Calculated properties

* Co₃Pt (I4/mmm, No. 139): PBEsol lowest optical phonon at the zone centre (negative if imaginary) 100.3 cm⁻¹
* Ti3WNi2 (P4/mmm), (101) surface, 11.7 Å film: r2SCAN+rVV10 density of states within about 0.2 eV of the Fermi level 1.123 states/eV per atom